DFT results

With DFT (r2SCAN), we obtain for SnCF$_8$ (Pc) a net magnetic moment μ of 0.00 μB/atom.

Calculations on In$_3$B$_4$ (C2/m) with DFT-PBEsol yield a net magnetic moment μ of 0.00 μB/atom.

Calculations on La$_9$Co$_2$Bi$_9$ (I4/mmm) with DFT (r2SCAN) (remark: the magnetic order is undecided) yield a net magnetic moment μ of 0.00 μB/atom.

Calculations on Cr$_2$CuAs$_2$ (Immm) with r²SCAN+rVV10 (remark: the magnetic order is undecided) yield a net magnetic moment μ of 0.00 μB/atom.